rVV10 run on C26H10N4 [#2], under an applied pressure of 8 GPa (remark: doubtful: the cell isn't fully relaxed) finished: lowest zone-center optical phonon frequency (negative if imaginary) = 57.94 cm-1
PBEsol run on Fe5ZrSc4 [#123] finished: lowest zone-center optical phonon frequency (negative if imaginary) = 54.75 cm-1
rVV10 run on C4H12F4O2Se2Sn2 [P-1] finished: lowest zone-center optical phonon frequency (negative if imaginary) = 51.65 cm-1
PET-MAD-S 1.6 (machine-learned potential) run on Al3Cu3SiSe8 [#81] finished: lowest zone-center optical phonon frequency (negative if imaginary) = 55.45 cm-1
PET-OMat-S (machine-learned potential) run on MnGa2BiO8 [Cmmm] finished: lowest zone-center optical phonon frequency (negative if imaginary) = -76.14 cm-1
PBEsol run on Ni2PdPtMn2 [#123] finished: lowest zone-center optical phonon frequency (negative if imaginary) = 81.03 cm-1
SevenNet-l3i5 (machine-learned potential) run on PbMgS2 [#26] finished: lowest zone-center optical phonon frequency (negative if imaginary) = 21.41 cm-1
MACE-MPA-0 (machine-learned potential) run on BAl6N6Sb [#160] finished: lowest zone-center optical phonon frequency (negative if imaginary) = 42.09 cm-1
MACE-MPA-0 (machine-learned potential) run on Mn2TaSc2 [#65] finished: lowest zone-center optical phonon frequency (negative if imaginary) = 35.04 cm-1
PET-MAD-S 1.6+D3(BJ) (machine-learned potential) run on Hg2CdMgTe4 [#160] finished: lowest zone-center optical phonon frequency (negative if imaginary) = 13.51 cm-1
PET-OMAD-S (machine-learned potential) run on TiPt3Li2 [Cmmm] finished: lowest zone-center optical phonon frequency (negative if imaginary) = 88.81 cm-1
LDA run on CaSn2Te3 [Immm] finished: lowest zone-center optical phonon frequency (negative if imaginary) = 50.50 cm-1